Calculated properties

- Na4Fe3F12 [P1]: r2SCAN+U theoretical density 3.38 g/cm3, energy above the convex hull of competing phases 15 meV atom⁻¹
- orthorhombic CaSr$_2$Br$_6$ [Pnnm, No. 58]: DD-r2SCANH with spin-orbit coupling computed energy gap 7.31 eV
- YBiBr6 [C2/m]: DFT-HSE06 computed minimum vertical gap between the valence and conduction bands 3.73 eV
- monoclinic Fe$_3$Li$_2$SbO$_8$ [Cc, No. 9]: r2SCAN+U (remark: the magnetic order is undecided) largest local moment 3.98 μ_B, μ_0M_s 0.39 T, energy advantage of parallel spin alignment over the best alternative arrangement -69 meV per magnetic atom
- cubic LiBH$_4$ [F$\bar{4}$3m, No. 216]: r2SCAN+D4 E$_f$ -0.32 eV atom⁻¹ [observed: LiBH4 (Pnma): formation enthalpy -190.8 kJ/mol (298 K)]
- Mg5Ni2Fe5O7 [P4/mmm]: DFT-r2SCAN V/N 10.0 Å3/atom
- Zr2SbSe5I [C2/m], no spin: r2SCAN+rVV10 theoretical density 5.34 g/cm3, cohesive energy of the solid 4.44 eV atom⁻¹
- tetragonal CaS·2H$_2$O [P4mm, No. 99], compare: mixture: RPBE against the same mixture E$_{RPBE}$(compound) − E$_{RPBE}$(competing-phase mixture) 103 meV atom⁻¹
- tetragonal Fe$_4$BP [I422, No. 97]: DFT-r2SCAN magnetic moment 1.52 μB per atom
- rhombohedral Tl$_2$CsI$_5$ [R3, No. 146]: r2SCAN+rVV10 magnetic moment 0.00 μB per atom
- rhombohedral CrMoCN [R3m, No. 160]: DFT-r2SCAN magnetic moment 0.00 μB per atom
- orthorhombic AlRhY [Pnma, No. 62]: DFT-PBE E$_f$ -0.91 eV atom⁻¹